Computed values

Calculations on Sr2CaTi3Pd6Sb6 [P-3m1] with r2SCAN meta-GGA (remark: the magnetic order is undecided) yield a magnetic moment per atom of 0.19 μ_B/atom.
With r2SCAN, with independent particles, we obtain for Ruddlesden–Popper Sr4V3O10 a 365 nm k value of the film of 0.81 and an optical constant n of the film at a wavelength of 365 nm of 2.45.
With r2SCAN+U, we obtain for Cu2Ta3NbO11 [P21] a shear modulus of 59 GPa and a modulus of elasticity in tension of 160 GPa.
With r2SCAN meta-GGA, we obtain for In5Sn24Sb5 [F-43m] a shear modulus of 19 GPa and a modulus of elasticity in tension of 48 GPa.
With r2SCAN+U, we obtain for Ca2W3O8 [Cm] a magnetic moment per atom of 0.00 μ_B/atom.
With Boltzmann equation in r2SCAN, we obtain for Sc6IrO12 [R-3] an off-diagonal fraction κOD/κL at room temperature (BTE, r2SCAN) of 11.63 % and a mean relative spectral width of the phonon modes at room temperature from Boltzmann transport theory at the r²SCAN level of 2.25 %.
Calculations on a (2-1-12)-oriented surface of Mo2AlSi3 [P3_112] with r2SCAN meta-GGA yield a vacuum work function of 4.50 eV.
With DFT (PBEsol), we obtain for a (010)-oriented surface of Ba2La2Ga9Al3Th2N18 [P1] a γ_surf of 1.17 J/m².
Calculations on Mg2PbAs2 [P-3m1] with a fit to the RPA's screening (on r2SCAN's bands) yield a range-separation parameter μ of 1.14 Å⁻¹.
Calculations on BiRhSe [Pbca] (temperature: 300) with derived from AMSET without the carriers' screening of phonons (r2SCAN's bands fitted to HSE06's, with spin-orbit coupling), and from the phonons' Boltzmann equation (r2SCAN+rVV10) yield a dimensionless figure of merit at 600 K, optimised over electron concentration, with the phonon thermal conductivity scaled from 300 K of 0.58.
With HSE06 hybrid DFT, we obtain for PtTiO4 [Cmmm] a calculated smallest direct gap of 1.34 eV.
With r2SCAN+U, we obtain for K3NaNi2O4 [C2/m] a maximum local magnetic moment of 1.37 μ_B, a Js of 0.00 T and an energy of the lowest non-ferromagnetic order relative to the ferromagnetic state of -8 meV per magnetic atom.